DFT results

## low-cristobalite SiO₂(101) (single-silanol coverage: 4.9 nm⁻²), band of the rock of CH3 bonded to C (mixed with the C-C stretch of CH3 bonded to C; rock of CH2 bonded to C and N; the 2nd highest in wavenumber of 7 such; 6 modes per cell) at the reacting site after the step O-H* + Hf(NEt2)4 → O-Hf(NEt2)3* + HNEt2, lateral cell size 1.6 nm²
DFT (PBEsol) results
remark: not checked against measurements; the product may have lower forms; rough, from few k-points
IR band intensity per simulation cell (sum over both field directions parallel to the surface): 77 km/mol

## amorphous InGaZnO4 with 6.9 OH per nm², band of the symmetric C-H stretch of CH2 bonded to C and Zn (one mode per cell) at the reacting site after the step O-H* + ZnEt2 → O-ZnEt* + C2H6, 1.2 nm² cell
rev-vdW-DF2 results
remark: not checked against measurements; one small patch, and a learned potential made the glass; the product may have lower forms
IR intensity per cell from the dynamic dipole normal to the surface: 6.6 km/mol

## (0001) surface of β-Si₃N₄ bearing 6.0 NH₂ and 6.0 NH per square nanometer, band of the C-C stretch of CH3 bonded to C (mixed with the rock of CH3 bonded to C; the higher in wavenumber of 2 such; 2 modes per cell) at the reacting site after the step N-H* + Hf(NEtMe)4 → N-Hf(NEtMe)3* + HNEtMe, lateral cell size 1.5 nm²
DFT (PBEsol) results
remark: not checked against measurements; the product may have lower forms; rough, from few k-points
IR band intensity per simulation cell (sum over both field directions parallel to the surface): 8.7 km/mol

## hydroxylated m-HfO₂(001) with 7.6 bridging OH/nm², band of the Mo-O stretch of O bonded to Mo (one mode per cell) at the reacting site after the step O-H* + MoO2Cl2 → O-MoO2Cl* + HCl, lateral cell size 1.1 nm²
DFT (PBEsol) results
remark: not checked against measurements; the product may have lower forms
IR intensity per cell from the dynamic dipole normal to the surface: 73 km/mol

## hydroxylated α-Al₂O₃(0001) surface with 15.3 bridging OH groups per nm², band of the O-H stretch of OH bonded to two Al (one mode per cell) at the reacting site after the step O-H* + Ru(EtCp)2 → O-Ru(EtCp)* + EtCpH, lateral cell size 1.4 nm²
DFT (PBEsol) results
remark: not checked against measurements; the product may have lower forms; rough, from few k-points
IR band intensity per simulation cell (sum over both field directions parallel to the surface): 3.3 km/mol

## W(110) covered by half a monolayer of O in 3-fold hollow sites with (2×1) periodicity, band of the antisymmetric C-H stretch of CH3 bonded to N (3 modes per cell) at the reacting site after the step SiMe3(NMe2) → SiMe3* + NMe2*, lateral cell size 1.1 nm²
rev-vdW-DF2 results
remark: not checked against measurements; the product may have lower forms
IR intensity per cell from the dynamic dipole normal to the surface: 5.8 km/mol

## bare Ru(0001), band of the antisymmetric N-C stretch of CH3 bonded to N (mixed with the rock of CH3 bonded to N; one mode per cell) at the reacting site before the step NMe2* → MeN=CH2* + H* (earlier: NMe2 is adsorbed alone), 1.0 nm² cell
rev-vdW-DF2 results
remark: not checked against measurements
IR intensity per cell from the dynamic dipole normal to the surface: 0.0 km/mol

## otherwise hydrogen-terminated Si(110) surface, band of the Si-H stretch of SiH bonded to Ge and two Si (one mode per cell) at the reacting site after the step PH3(g) → PH2* + H* (at two bonded surface atoms (bare Ge and bare Ge)), lateral cell size 1.3 nm²
rev-vdW-DF2 results
remark: not checked against measurements; the product may have lower forms
IR intensity per cell from the dynamic dipole normal to the surface: 6.3 km/mol